Calculated properties

r²SCAN+rVV10 run on 5-atom molybdenum cluster supported on bare β-Mo₂N(001), lowest form found, unreacted with the surface (remark: this method missed its lab check; rests on an intact structure that is metastable against reacting with the surface; the slab's magnetism may be an artefact) finished: ΔE of fission into supported clusters of size 3 and 2 = 1.98 eV
PBEsol (partly with r²SCAN force constants) + T-matrix run on zinc blende InP, ruthenium substitutional on indium (RuIn), charge +1 (remark: not checked against measurements; the defect's scattering is probably a little low; a weak resonance can come from the cell's size; from a small supercell, whose images affect the defect strongly) finished: resonance frequency for phonon scattering = 2.8 THz
RPBE run on Al in Fm3̄m (remark: not checked against measurements) finished: Al Frenkel defect formation energy per pair, non-interacting limit = 3.31 eV
ωB97M-V//r²SCAN+rVV10 run on Ta(NMe2)5 adsorbed on bare β-Ga2O3(010), coverage 0.73 per nm², reacted: split into TaC8H24N4 (on Ga and O) and C2H6N (on Ga), 1 Ta-N bond opened (remark: not checked against measurements; the surface is metastable, as it has a lower form; other products may be lower) finished: reactive chemisorption energy, gas-phase reference (negative = exothermic) = -5.86 eV
scalar-relativistic CCSD(T) run on pair of neutral F and Al atoms in vacuum, lowest electronic state found, head-on collision, by centre-of-mass energy (remark: not checked against measurements) finished: minimum approach distance at an energy of 1 eV = 1.193 angstrom, minimum approach distance at an energy of 3 eV = 1.160 angstrom, minimum approach distance at an energy of 10 eV = 1.077 angstrom, minimum approach distance at an energy of 30 eV = 0.947 angstrom, minimum approach distance at an energy of 100 eV = 0.746 angstrom, minimum approach distance at an energy of 300 eV = 0.505 angstrom
r²SCAN+rVV10 run on clean m-HfO₂(001), surface O atom (bonded to 3 Hf; 1.7 Å below the surface's top heavy atom; one of 4 alike) (remark: the surface is metastable, as it has a lower form) finished: minimum O–Hf bond length = 1.95 angstrom, longest O–Hf bond = 2.19 angstrom
r2SCAN run on substitutional Cl on Cu sites at the θ-CuAl₂ (112)[11̄0] symmetric tilt boundary, 1.21 solute atoms per nm² (remark: may include another fault beside the boundary; a lower structure may exist) finished: shortest Cl–Al interatomic distance = 2.27 angstrom, solute-induced expansion normal to the boundary (relative to the clean boundary) = 0.12 angstrom
ωB97M-V//ωB97X-D3(BJ) run on gas-phase dissociative ionization e⁻ + Hf(MeCp)2Me(OMe) → Hf(MeCp)2(OMe) + CH3⁺ + 2 e⁻ (remark: not checked against measurements) finished: thermodynamic threshold (T = 0 K) = 12.60 eV
r²SCAN on r²SCAN+rVV10 geometries run on Al in place of Hf paired with a vacancy of O at the 180° domain wall on (100) in polar orthorhombic (Pca21) HfO2, with the tetragonal pattern reversed and the polar layers in register, charge +1, defect at (0, 0, 0) and (-0.25, -0.25, 0.25) of the non-polar parent's cell, 3-fold O site, one defect per 51 Å² of wall, wall moving with oxygen crossing the cation plane (remark: not checked against measurements; the wall slides freely from some places; a well on the path isn't counted; uncorrected for its images' field, which can attract the wall) finished: overall DW propagation barrier across the defect site (easier direction) = 0.886 eV, overall energy barrier for the domain wall to pass the defect, harder direction = 1.080 eV
r²SCAN+rVV10 run on a (001) superlattice of rutile TiO2 and GeO2, 2 and 2 cation planes in turn, stress-free, space group P-421m (remark: not checked against measurements) finished: calculated band gap = 1.95 eV
CCSD(T)//PBE0-D3(BJ) run on gas-phase reaction MoCpH(CO)3 → MoCp(CO)3 + H (remark: not checked against measurements) finished: reaction enthalpy for bond cleavage at 298 K = 286.8 kJ/mol
PBE0-D3(BJ)//ωB97X-D3(BJ) run on gas-phase dissociative ionization e⁻ + SrMe2 → SrMe + CH3⁺ + 2 e⁻ (remark: not checked against measurements) finished: thermodynamic threshold (T = 0 K) = 11.87 eV
r2SCAN run on asymmetric 60° (9̄ 3 4)/(5̄ 1̄ 20) GB in C11b-MoSi₂ (remark: not checked against measurements; a lower structure may exist) finished: γ_GB = 1.73 J/m²
rev-vdW-DF2 run on reaction hfac* → CHC(CF3)O* + CF3CO* on Ir(211), hfac: hexafluoroacetylacetonate finished: TS bond distance of the cleaving C–C bond = 2.08 angstrom, magnitude of the TS imaginary frequency with the slab atoms held fixed = 203 cm-1, transition-state net Bader charge of the adsorbate = -0.88 e, ZPE correction to the forward barrier = -0.05 eV
PBEsol ΔSCF on r²SCAN+rVV10 geometries run on pristine NiAl(110), C atom (in C5MoO5; bonded to O and Mo; one of 5 alike) of reacted Mo(CO)6 (split into C5MoO5 (on Al and Ni) and CO (on Ni)), coverage 1.08 per nm² (remark: its lab check passed, but had no case like this; other products may be lower) finished: C 1s binding energy (referenced to the Fermi level, calibrated to one measured line) = 286.16 eV
scalar-relativistic r²SCAN run on an isolated pair of neutral Ba and Bi atoms, lowest electronic state found, spin-unrestricted (remark: spin-contaminated, so the true ground state's may differ) finished: N↑ − N↓ at 0.7 Å separation = 1
r²SCAN+rVV10 run on 2H-MoTe₂, silicon substitutional on molybdenum (SiMo) finished: nearest-neighbour Si–Te distance, charge state +2 = 2.62 angstrom, magnitude of the Si displacement from its lattice site for defect charge +2 = 1.14 angstrom, nearest-neighbour Si–Te distance, charge state 0 = 2.62 angstrom, magnitude of the Si displacement from its lattice site for defect charge 0 = 0.98 angstrom, nearest-neighbour Si–Te distance, charge state -1 = 2.61 angstrom, magnitude of the Si displacement from its lattice site for defect charge -1 = 0.92 angstrom
r2SCAN run on InAs (F-43m) at a substitutional Te doping level of 5.6×10²⁰ cm⁻³ (As-site dopant fraction x = 3.12%), periodic array of neutral dopants, at the undoped r2SCAN+rVV10 lattice, no spin-orbit coupling (remark: not checked against measurements) finished: band velocity at the Fermi surface normalized to the undoped band's (corrected for the dopant array's band folding) = 0.99, unfolded spectral weight at the Fermi level = 99 %, projection of the band onto Te atoms at the Fermi surface = 1.6 %, contribution of the replaced host atom to the band at the Fermi surface before doping = 1.1 %
HISS run on a Si dangling bond (backed by two O and one Si) with As in place of the Si near the interface of SiO2 on Si(110), 1.4 Å into the amorphous SiO2 from interface 1 (remark: one site in one model; not checked against measurements) finished: passivation reaction energy (negative if exothermic) exchanging atoms with grey As and Si (Fermi level at mid-gap of Si) = 1.35 eV
RPBE//r²SCAN+rVV10 run on Co(0001) + adatom, reaction Co(CH3COO)* + CH3COOH(g) → Co(CH3COO)2* + 0.5 H2(g) at the added Co atom (originally bonded to 3 Co), 1.31 nm² cell (remark: not checked against measurements) finished: reaction energy of the ligand uptake step = -0.19 eV
RPBE on r²SCAN+rVV10 geometries run on ferroelectric Pca2_1 Hf₀.₅Zr₀.₅O₂(001) film sandwiched between Ti-terminated TiN(111) electrodes under short-circuit conditions, 8 cation planes thick, ordered alloy, rock-salt TiN strained to fit the film, abrupt single-domain model, polarization counted from cubic fluorite, with 1/2 N added for each outermost cation at its top interface, polarized away from the top interface (remark: the same calculation in HSE06 missed its lab check; the film became distorted at an interface) finished: φ_Bn at the interface where P points from the electrode into the film = 1.01 eV, conduction-band offset from the electrode Fermi level (P toward the interface) = 0.42 eV, p-type SBH (polarization away from the interface) = 3.11 eV, p-type Schottky barrier with polarisation pointing towards the interface = 3.71 eV
HSE06 on r²SCAN geometries run on amorphous In-Ga-Zn-O (In:Ga:Zn = 1:1:4), O atom (of a hydroxyl; neighbours Zn at 1.98 Å (which has 4 O), In at 2.06 Å (5 O); H at 0.985 Å; 0.99 Å from the defect) at interstitial H (charge +1; as a hydroxyl; nearest metals Zn at 2.3 Å, Ga at 2.5 Å, Zn at 2.5 Å, In at 2.6 Å and Zn at 2.9 Å) (remark: such values missed their lab check; a learned potential made the glass; includes a lasting rearrangement of the glass; the sign means little, as η is near 1) finished: ¹⁷O quadrupole coupling constant (C_Q) = -4.93 MHz, electric field gradient asymmetry parameter = 0.94
harmonic transition-state theory on r²SCAN+rVV10//rev-vdW-DF2 run on reaction Al(C2H5)(Cp)* → Al(Cp)* + C2H5* on Al/Rh-terminated RhAl(110) (remark: the same calculation in rev-vdW-DF2 missed its lab check on barriers) finished: log10 k_f(200 °C) in s⁻¹ = 0.6, log10 k_f(300 °C) in s⁻¹ = 2.9, log10 k_f(400 °C) in s⁻¹ = 4.6, log10 of the backward rate constant in site⁻¹ s⁻¹ at 300 °C and unit coverages = 4.5
r²SCAN+rVV10 run on bare Rh(111) surface, surface Rh atom (bonded to 9 Rh, and to Cl of the adsorbate; 0.1 Å above the adsorbate-free surface's top heavy atom; one of 4 alike) beside intact adsorbed NbCl5, coverage 1.01 per nm² (remark: at best metastable, as a reacted form is lower) finished: minimum Rh–Rh bond length = 2.66 angstrom, longest Rh–Rh bond = 2.73 angstrom, Rh–Cl bond length to the adsorbate = 2.48 angstrom
ωB97M-V//PBE0-D3(BJ) run on the gas-phase reaction S(NEt2)2 → SH(NEt2) + EtN=CHMe (remark: not checked against measurements) finished: reaction enthalpy at 298 K = 36.2 kJ/mol, Gibbs free energy of reaction at 298 K and 1 bar = -20 kJ/mol, Gibbs free energy of reaction at 500 K and 1 bar = -61 kJ/mol, Gibbs free energy of reaction at 700 K and 1 bar = -103 kJ/mol
ωB97X-D3(BJ) run on gaseous InH(NMe2)2, name: bis(dimethylamido)hydridoindium finished: zero-point energy E_ZP = 4.621 eV
ωB97M-V//ωB97X-D3(BJ) run on the gas-phase dissociation GaCl2(NMe2) → GaCl2 + NMe2 (remark: not checked against measurements) finished: BDE(0 K) = 3.13 eV
r²SCAN + T-matrix and Boltzmann transport run on bixbyite In2O3 in Ia-3, Hf on In's site, C2-symmetric In site, charge +1, no free-carrier scattering, 1e20 defects/cm³ (remark: this method missed its lab check on dopants that give free carriers; the defect's scattering is probably a little low) finished: LTC at 300 K with the defect modelled solely by changes in interatomic force constants = 13.2 W m-1 K-1
a collision-limit estimate on PBE0-D3(BJ) run on gas-phase reaction Te(iBu)2 → Te(iBu) + iBu (remark: not checked against measurements) finished: upper limit of log10 k∞ (k∞ in s⁻¹) at 200 °C = -3.5, upper limit of log10 k∞ (k∞ in s⁻¹) at 300 °C = 0.7, upper limit of log10 k∞ (k∞ in s⁻¹) at 400 °C = 3.7
PBEsol on r²SCAN+rVV10 geometries run on CaTiO₃ perovskite, (001) film clamped to the lattice of SrMoO3, space group Pmn21, pseudocubic axes a ≤ b (remark: not checked against measurements) finished: average BEC of O along a = -2.64 e, ⟨Z*_bb⟩ of O = -2.64 e, mean O Born charge Z* parallel to the c axis = -3.00 e
HSE06 on r²SCAN geometries run on amorphous In-Zn oxide (In:Zn = 1:2), O atom (bonded to 3 In and 1 Zn; 2.74 Å from the defect) at an O vacancy (charge +2; the missing O was bonded to 3 In and 2 Zn; nearest metals Zn at 2.2 Å, In at 2.4 Å, In at 2.4 Å, Zn at 2.4 Å and In at 2.6 Å) (remark: such values missed their lab check; a learned potential made the glass) finished: ¹⁷O quadrupole coupling constant (C_Q) = 1.72 MHz
HSE06 run on tetragonal ZrO₂, lithium substitutional on zirconium (LiZr) (remark: a further charge may be stable) finished: highest stable charge state = 2 e, minimum stable charge q_min = -3 e